DFT results

Calculations on CHCC* on Ru(10$\bar{1}$5) with RPBE//rev-vdW-DF2 (remark: the same calculation in rev-vdW-DF2 missed its lab check) yield an E$_f$ (vs. CH$_4$(g), H$_2$(g)) of 3.96 eV.
With r2SCAN+rVV10//rev-vdW-DF2, we obtain for atomic P adsorbed on Mo(110) (remark: the same calculation in rev-vdW-DF2 missed its lab check) an E$_f$ (vs. PH$_3$(g), H$_2$(g)) of -2.59 eV.
Calculations on CCHCHCCHCHCHCO* on Rh(211) with rev-vdW-DF2 (remark: this method missed its lab check) yield a reaction energy to form it from the gases CH$_4$, H$_2$O and H$_2$ of 7.53 eV.
With HSE06, we obtain for interstitial O in amorphous InGaZnO4 of low density (5.24 g/cm³) (at a site where it rests at charge 0 as a peroxide ion, with O bonded to In at 2.18 Å, In at 2.21 Å, and O bonded to Ga at 1.96 Å, In at 2.22 Å, Fermi level at the conduction band minimum, against ½O2) (remark: a learned potential made the glass; not checked against measurements, and a related check on crystals missed; one site in one model) a ΔE$_f$ (charge 0) of 0.68 eV and a ΔE$_f$ (charge -2) of -1.99 eV.
Calculations on MoNBr$_3$ adsorbed on the Mo/N-terminated (001) surface of β-Mo$_2$N with RPBE//rev-vdW-DF2 (remark: the same calculation in rev-vdW-DF2 missed its lab check) yield a formation energy referenced to solid Mo and gas-phase HBr, NH$_3$ and H$_2$ of -3.66 eV.
With RPBE//rev-vdW-DF2, we obtain for the HCO adsorbate on Ir(111) with an existing adlayer of 1.9 C5H4Me per nm² (in-plane cell area 1.61 nm²) (remark: the same calculation in rev-vdW-DF2 missed its lab check on clean surfaces) a reaction energy to form it from the gases CH$_4$, H$_2$O and H$_2$ of 1.97 eV.